Calculated properties

[PBEsol on r²SCAN geometries] fluorinated monoclinic HfO2(-111) with 18.3 × 10¹⁴ F atoms/cm², recoil ejection of HfF from the surface, Hf at z_top − 2.23 Å (z_top = highest atom), HfF kicked as one unit along the outward normal with its shared ligands, bonded to the surface via 3 Hf-O, 3 Hf-F and 1 F-Hf, A = 1.31 nm², T = 0 K (remark: not checked against measurements): unrelaxed binding energy of HfF (cost of removal as a neutral unit, all atoms fixed) = 19.13 eV